Computed values

According to r2SCAN, MgNbIr2 [P4/mmm] has a permittivity at 633 nm (ε1) of -2.2 and a permittivity at 633 nm (ε2) of 22.
According to r2SCAN, ordered Hf0.5Ti0.5As0.5P0.5 [P-6m2] has an electrons per atom (filled shells, Hf 5d) of 3.2, an electrons per atom (filled shells, Ti 3d) of 3.0, a band centre from the Fermi level (filled shells, Ti 3d) of -2.53 eV, an electrons per atom (filled shells, As 4s) of 1.6, a band centre from the Fermi level (filled shells, As 4s) of -11.44 eV and an electrons per atom (filled shells, As 4p) of 3.8.